Within LDA, a neutral La vacancy (next to 2 In and 10 La) in La7In (Fm-3m) (32 atoms per supercell) is found to have a density of states N(E) averaged over approximately EF ± 0.4 eV of 1.357 states/eV per atom. A neutral La vacancy in LaCu2Al3 (P6/mmm) (72 atoms per supercell) was studied in r2SCAN, where its density of states N(E) averaged over approximately EF ± 0.4 eV equals 0.298 states/eV per atom. A Sn substitutional on Ga (10-fold site) in ScIr2Ga4 (R-3m) (sublattice concentration 1/16) was studied in rev-vdW-DF2, where its density of states N(E) averaged over approximately EF ± 0.4 eV equals 0.450 states/eV per atom. Within SCAN+rVV10, L12 TaCo3 is found to have a density of states N(E) averaged over approximately EF ± 0.4 eV of 0.743 states/eV per atom. Within PBEsol, Hf3Ti2In3 (P63/mcm) is found to have a density of states N(E) averaged over approximately EF ± 0.4 eV of 1.053 states/eV per atom. Au substituting for Pt in C15 LaPt2 (Fd-3m) (1 in 16) was studied in vdW-DF3-opt2, where its density of states N(E) averaged over approximately EF ± 0.4 eV equals 0.534 states/eV per atom. Within r2SCAN, Pt substituting for Ru in TaRuRhNi (Pmmm) (1 in 8) is found to have a density of states N(E) averaged over approximately EF ± 0.4 eV of 0.740 states/eV per atom. Within mBEEF, a neutral Ag vacancy (site 1 of 2) in Y4AuAg3 (P4/mmm) (32 atoms per supercell) is found to have a density of states N(E) averaged over approximately EF ± 0.4 eV of 0.676 states/eV per atom. Within GAM, a Ga substitutional on Pt in fluorite-type platinum dialuminide (sublattice concentration 1/16) is found to have a density of states N(E) averaged over approximately EF ± 0.4 eV of 0.363 states/eV per atom. A neutral Y vacancy (next to 12 Ir, 1 Y and 3 Zr) in Y3ZrIr8 (Cm) (36 atoms per supercell) was studied in HSE06 (remark: doubtful: the average over energy may be far from the value at the Fermi level itself, and can even change the other way), where its density of states N(E) averaged over approximately EF ± 0.4 eV equals 0.574 states/eV per atom. A neutral Ti vacancy in TiTaMo4 (Cmmm) (36 atoms per supercell) was studied in PBEsol, where its density of states N(E) averaged over approximately EF ± 0.4 eV equals 0.738 states/eV per atom. La2YPt2 (P4/mbm) was studied in PBEsol, where its density of states N(E) averaged over approximately EF ± 0.4 eV equals 0.931 states/eV per atom. A neutral Mg vacancy in MgPd4Sb (C2/m) (36 atoms per supercell) was studied in PBEsol, where its density of states N(E) averaged over approximately EF ± 0.4 eV equals 0.421 states/eV per atom. Within HSE06, a Nb substitutional on vanadium in Ti3VC2P2 (P3m1) (sublattice concentration 1/4) is found to have a density of states N(E) averaged over approximately EF ± 0.4 eV of 0.324 states/eV per atom. A neutral Co-on-Ru antisite in MgRuCoSi (F-43m) (32 atoms per supercell) was studied in HSE06, where its density of states N(E) averaged over approximately EF ± 0.4 eV equals 0.223 states/eV per atom. Within PBEsol, a neutral Y vacancy (site 3 of 3) in Y5C (R-3m) (24 atoms per supercell) is found to have a density of states N(E) averaged over approximately EF ± 0.4 eV of 1.252 states/eV per atom.